When the decomposition of adsorbed SiCl2OCH(CH2N(CH3)2)(CH3) to adsorbed dmap and SiCl2 on Ni-terminated δ-phase Ni2Si(100) (lattice parameters b < a < c) (dmap: 1-dimethylamino-2-propoxide) is calculated with harmonic transition-state theory on r²SCAN+rVV10//rev-vdW-DF2 (remark: the same calculation in rev-vdW-DF2 missed its lab check on barriers; the barrier may be too low, as DFT didn't follow the whole path), the log10(kf/s⁻¹) at 200 °C is -1.4, the log10(kf/s⁻¹) at 300 °C is 1.1, the log10(kf/s⁻¹) at 400 °C is 2.8 and the log10 of the site-normalized backward rate constant in s⁻¹ at unit coverages, 300 °C is 4.1.
We ran r²SCAN+rVV10 on BuPO3H2 adsorbed on bare Mo(110) (intact molecule, surface coverage 0.65 nm^-2) and found that its surface deformation energy is 0.11 eV, its E_def(adsorbate) is 0.37 eV, its adsorbate-surface interaction energy E_int at the adsorbed geometry is -2.53 eV and its ΔEc,nl on adsorption (nonlocal dispersion term) is -0.63 eV.
We ran DFT-r2SCAN on an O atom (bonded to 3 Ga; 2.66 Å from the defect) at interstitial H (charge +1; as a hydroxyl; nearest metals Ga at 2.3 Å, Ga at 2.5 Å, Ga at 2.5 Å, In at 2.6 Å and Zn at 3.0 Å) in amorphous InGaZnO_x (In/Ga/Zn molar ratio 2/2/1) (remark: such values missed their lab check; a learned potential made the glass) and found that its oxygen-17 quadrupolar coupling C_Q is 5.51 MHz and its η (EFG) is 0.44.
We ran CCSD(T)//ωB97X-D3(BJ) on the gas-phase EI fragmentation CHBr3 + e⁻ → [CBr3]⁺ + H + 2e⁻ and found that its Eth (thermochemical, 0 K) is 11.80 eV.
We ran DFT-HSE06 on As on W's site in 2H-WS2 (space group P63/mmc) (remark: this charge state isn't settled) and found that its closest arsenic–sulfur distance, charge state -2 is 2.41 Å and its off-centre displacement of the As atom at charge -2 is 0.34 Å.
When atomic S adsorbed on bare cubic TaN(100), distorted (surface concentration 0.65E14 cm-2) is calculated with RPBE (remark: the same calculation in r2SCAN+rVV10 missed its lab check; the thin slab distorts; the surface is metastable, as it has a lower form), the adsorption energy E_ads (negative = exothermic) is -4.56 eV.
We ran DFT-r2SCAN on L10 PdZn (remark: not checked against measurements) and found that its electron-phonon mass enhancement parameter λ is 0.177, its transport electron-phonon coupling constant λtr along a is 0.178, its λtr along the c axis is 0.212 and its Allen-Dynes logarithmic average phonon frequency is 13.2 meV.
We ran LAK on r²SCAN geometries on an In atom (neighbours O at 2.13, 2.13, 2.18, 2.21 and 2.21 Å; H at 2.44 Å; nearest metal Zn at 3.13 Å; 1.96 Å from the defect) at an O vacancy holding one H (charge 0; as H on metal; the missing O was bonded to 3 In and 1 Ga; nearest metals Ga at 1.7 Å, In at 2.0 Å, In at 2.3 Å, In at 2.5 Å and Ga at 3.4 Å) in amorphous InGaZnO4 (remark: a learned potential made the glass; this form is never the stable one in HSE06) and found that its atomic s spin population ρs in the PAW sphere is 0.009 electrons, its p-electron spin moment of the atom within its PAW sphere is 0.005 electrons and its d-orbital spin population in the atom's PAW sphere is 0.001 electrons.